GGA-PBE predicts that Cu3PS4 (Pc) has a calculated bandgap energy of 0.00 eV.
PET-MAD-S 1.6+D3(BJ) (machine-learned potential) gives YInN$_2$ (R3m, #160) a Voigt–Reuss–Hill shear modulus of 36.33 GPa, a VRH Young's modulus of 99.09 GPa, a C$_{11}$ of 191.7 GPa, a C$_{12}$ of 92.39 GPa, a C$_{13}$ of 79.88 GPa and a C$_{33}$ of 203.8 GPa.
MACE-MPA-0 (machine-learned potential) gives RhCo (P-6m2) (+1% biaxial strain in the (11-20) plane) an E(ε) − E(0) of 3.400 meV/atom and a mean biaxial stress (tension positive) of 4.176 GPa.
GGA-PBE predicts that SnAu (P63/mmc) has a density of states at the Fermi level of 0.420 states/eV per atom.